| formula | symmetry | system | method | result |
|---|---|---|---|---|
| Y3AsSe2 | Immm | (105) surface | r2SCAN | surface energy 0.74 J/m2 |
| MoTe2 | R3m | - | PBEsol, with the gap widened to HSE06's | electronic dielectric constant with a scissor shift to the HSE06 band gap 16.6; static dielectric constant ε0 with a scissor correction to the HSE06 gap 18.0 |
| Zr3TaFe8 | R3m | (02-21) surface | r2SCAN | surface energy 2.53 J/m2 |
| AlN2Ti4 | Cmcm | (023)-oriented surface | r2SCAN | workfunction 3.61 eV |
| BiO2Y2 | I4/mmm | - | r2SCAN | mass density 6.89 g cm⁻³; energy relative to competing phases -62 meV atom⁻¹; energy of cohesion 6.18 eV/atom; electronic density of states at the Fermi level N(EF) 0.12 per eV per atom |
| InMn2Ti3 | P4/mmm | - | r2SCAN | bandwidth of hyperbolic dispersion 0.05 eV; chroma 2; L* 82; CIELAB a* -1; b* -1; minimum principal-axis plasma energy ħω_p,min 1.28 eV |
| Fe3Ni12Rh | P4/mmm | - | r2SCAN, with independent particles | film k at 193 nm 1.72; real part of the film's complex refractive index at 193 nm 1.33; thickness for OD 3 at 193 nm 64 nm |
| Li3YIn4 | Im-3m | (310) surface | r2SCAN+rVV10 | surface energy 0.94 J/m2 |
| iron(II) titanate | P-1 | gap: own, wavelength: 589, thickness: 500 | r2SCAN+U with independent particles and r2SCAN+U's gap | spread of the absorption onset energy E_onset between polarisations 0.02 eV; linear absorption coefficient at a wavelength of 589 nm 4.18 per μm; theoretical maximum solar cell efficiency for a film 500 nm thick 20.3 %; ion-clamped dielectric constant within the independent-particle approximation (IPA) 5.73 |
| Y2MnCo2 | Immm | - | r2SCAN | B0 82 GPa |
| Cd11Sr3 | Immm | - | phonons alone in r2SCAN, at 300 K | electron MFP at 300 K (r²SCAN, incl. SOC correction if any) 6.3 nm; ρph(300 K) from r2SCAN with any SOC correction 33.44 μΩ·cm |
| B2CaO6Ti | R-3 | - | HSEsol | E_f -3.00 eV/atom |
| C3Ga2V5 | R-3m | - | r2SCAN | ρ(300 K) for 8 nm × 8 nm wire (r2SCAN, SOC-corrected where applicable) 25.5 μΩ·cm; Drude scattering time τ at 300 K 17.2 fs; electrical resistivity due to phonon scattering at 77 K in the Ziman approximation, using r2SCAN with any correction for spin-orbit interaction 1.48 μΩ·cm; plasma energy ħω_p (r2SCAN) 3.54 eV; r2SCAN phonon-limited temperature coefficient of resistivity α at 300 K with any correction for spin-orbit coupling 0.480 % per K; resistivity along the most resistive direction divided by that along the least resistive (r²SCAN, any spin-orbit correction included) 6.33 |
| CsP2Pt2 | C2/m | (110)-oriented surface | r2SCAN | workfunction 4.00 eV |
| Bi2O5Ti | Cmc21 | - | HSE06, on the structure from r2SCAN+rVV10, of the electrons alone, at long wavelengths | index of refraction calculated with HSE06 2.219; HSE06 birefringence 0.019 |
| GeMg2P4Sn | I-4 | - | r2SCAN | optical dielectric constant 8.27; wavenumber of the lowest optical phonon at the Γ point 101 cm⁻¹; maximum zone-center phonon frequency with LO-TO splitting 404 cm⁻¹; maximum principal static relative permittivity 11.1 |